crystal & space group & case & theory & remark & result \\
\hline
otherwise H-saturated Si(110) surface & - & band of the bend of SiH bonded to three Si (4 modes per cell) at the reacting site before the step Cl* + H* → HCl(g) (at two bonded surface atoms (Si-Cl and Ge-H)), 1.3 nm² cell & r²SCAN+rVV10 & - & mean harmonic wavenumber weighted by IR intensity 624 cm^-1; harmonic wavenumber after deuteration (H → D) 465 cm^-1 \\
alpha-quartz SiO$_2$ & P3$_2$21 & carbon-for-oxygen substitution next to a lithium interstitial defect ($\mathrm{C_{O}}$–$\mathrm{Li_{i}}$), charge 0, C1 symmetry, local vibrational mode: the highest of 2 found about its light atoms, in a phonon gap & HSE06 at r²SCAN's lattice & its lab check passed, but had no case like this; further local modes may be missing & harmonic frequency 981 cm^-1 \\